DFT results

## BaMgBi2 [I4/mmm]
r2SCAN meta-GGA results
net magnetic moment: 0.00 μB/atom

## Na3AlF6 [R-3]
r²SCAN+rVV10 results
calculated least direct gap: 7.74 eV

## ZrAu3 [Pmmn], element: Au
r2SCAN meta-GGA results
mean screening shift of Au 4f7/2: -0.05 eV

## LiBa2CuAs2 [P-6m2]
r2SCAN meta-GGA results
net magnetic moment: 0.00 μB/atom

## CdGaAlTe4 [I-4]
r2SCAN meta-GGA results
net magnetic moment: 0.00 μB/atom

## CdGaPS [Cc]
HSE06 hybrid DFT results
calculated band gap: 2.09 eV

## BiPaO4 [P4/nmm]
r²SCAN, of the electrons alone, at long wavelengths results
refractive index: 2.474
birefringence: 0.004

## SrPa2Pt3P3 [P-6m2]
r2SCAN meta-GGA results
density: 11.33 g/cm³
energy above competing phases: -35 meV/atom
cohesive energy: 5.91 eV/atom
states at Fermi level: 0.64 per eV per atom

## CuAl2-type CuIn2
PBEsol with the coupling to phonons results
Sommerfeld coefficient γ: 3.66 mJ/(mol K²)

## YThTe4I [Pmm2]
r²SCAN+rVV10 results
formation energy: -1.33 eV/atom

## Ba2C6As [R-3m]
r²SCAN+rVV10 results
density: 4.58 g/cm³
energy above competing phases: -5 meV/atom
cohesive energy: 6.42 eV/atom
states at Fermi level: 0.18 per eV per atom

## Mg2PtGa [F-43m]
r2SCAN meta-GGA results
net magnetic moment: 0.00 μB/atom